Task: estimate the GGA-PBEsol result for CaMg2S3 [No. 71].
Answer: Debye temperature from elastic constants 512.1 K

Q: What does r²SCAN give for Cs4ORb2Te2 [No. 12]?
A: The CBM effective mass is 0.34 m_0.

Q: What does GGA-PBEsol give for Mg2Zn3SSe4 [R3m] (+1.6% biaxial strain in the (10-10) plane)?
A: The cell volume per atom is 23.5 Å3/atom.

Q: What does SCAN give for Cu2InPd [No. 123]?
A: The cell volume per atom is 14.4 Å3/atom.

Q: What does LAK give for KPZn [No. 194]?
A: The theoretical smallest valence-to-conduction band gap at the same k-point is 1.565 eV.

Task: estimate the GGA-PBEsol result for Au2In2Sb [No. 164] ([11-20] axis strained uniaxially by -1.5%).
Answer: wavenumber of the lowest-lying optical phonon at the Brillouin zone centre (negative if imaginary) 50.12 1/cm

Task: estimate the GGA-PBEsol result for alpha-O3SiSr [No. 15].
Answer: theoretical smallest valence-to-conduction band gap at the same k-point 4.719 eV

When S3Y2 (monoclinic, P21/m) is measured, the band gap is 2.58 eV.
Task: estimate the GGA-PBEsol result for S3Y2 [No. 148].
Answer: theoretical smallest valence-to-conduction band gap at the same k-point 2.490 eV

In experiments on ZnTa2O6 (Pbcn), the static permittivity is 38 (ceramic, 298 K).
Q: What does GGA-PBEsol give for ZnTa2O6 [Imm2]?
A: The total (electronic + ionic) dielectric constant is 74.2.

Q: What does GGA-PBEsol give for RbSnP [R3m]?
A: The theoretical bandgap energy is 0.83 eV.

Task: estimate the EAM (force field) result for AgNi2Cu3 [P6/mmm].
Answer: bulk elastic modulus 134 GPa

Task: estimate the SevenNet-l3i5 (machine-learned potential) result for AsB2Nb4Sn [No. 187].
Answer: shear modulus (VRH average) 55.30 GPa, Young's modulus E in the Hill approximation 146.7 GPa, C11 190.1 GPa, C12 92.70 GPa, C13 121.8 GPa and C33 232.8 GPa

Q: What does GGA-PBEsol give for Ca2ClO3Sc [No. 129]?
A: The CBM effective mass is 0.58 m_0.

Task: estimate the r²SCAN result for Sc2InAl2N5 [R-3m].
Answer: mh* (harmonic average over directions) 0.630 m_0

Q: What does HSE06 give for Sc8Zr2ZnHg [I4/mmm] (+2% uniaxial strain along [110])?
A: The cell volume per atom is 23.6 Å3/atom.

Q: What does HSE06 give for AgAlCo2 [No. 156]?
A: The ΔHf is -0.08 eV/atom.